Crystal; System; Method; Remark; Net Rh growth per cycle (300 °C) [atoms/nm²]
thermal ALD Rh on Rh(111), pulse sequence [RhCl(CO)2]2 → SiH4; doses: 10 Pa for 2 s then 100 Pa for 10 s, with 5 s purges; a mean-field microkinetic model on r2SCAN+rVV10//rev-vdW-DF2 (worse than guessing on published processes); "this model missed its lab check; the model has no sink for the precursor's carbon, so any that stays limits growth; some by-products' volatility is assumed; the slab's lower magnetic state isn't used; unlimited, CVD-like growth from an endless supply of gas, with solid Rh2Si favoured"; 45